First-principles data

Task: estimate the HSE06 result for MnHfBr6 (R-3) (remark: without LO-TO splitting).
Answer: highest optical phonon frequency at Γ 210 cm⁻¹

Q: What does SevenNet-l3i5 (machine-learned potential) give for TiCoSi (P4/nmm, No. 129) (at 15 GPa) (remark: without LO-TO splitting)?
A: The highest optical phonon frequency at Γ is 437 cm⁻¹.

Q: What does r²SCAN give for TaMo8 (I4/mmm, No. 139) (+2.25% shear strain between [001] and [100]) (remark: without LO-TO splitting)?
A: The highest optical phonon frequency at Γ is 280 cm⁻¹.

Task: estimate the r²SCAN result for LaSc3S4 (Pm-3m, No. 221) (+0.75% biaxial strain in the (001) plane) (remark: without LO-TO splitting).
Answer: highest optical phonon frequency at Γ 380 cm⁻¹